Simulation summary

According to DFT (r2SCAN), Ce3Ni2B2N3 (I4/mmm, #139) has a calculated band gap of 0.0 eV. According to DFT (r2SCAN), La2Zn8Al9 (R-3m, #166) has a calculated band gap of 0.0 eV. According to r2SCAN0, Cs2TlScF6 (Fm-3m, #225) has a calculated band gap of 7.3 eV. At the r2SCAN+U level, KCaMnO4 (Cm) shows a calculated band gap of 2.1 eV.